cubic Mn17Fe12 (100) (I-43m); r²SCAN; specific surface energy 1.98 J m⁻²
orthorhombic TiSnO4 (Cmmm), ion: O, by: vacancy, directions: 3; a search for hops corrected in HSE06 (with a learned potential, which alone relaxed some or all structures) (remark: here with no correction for the supercell's size); V_O diffusion barrier E_mig for transport in all three directions at the HSE06 level 2.00 eV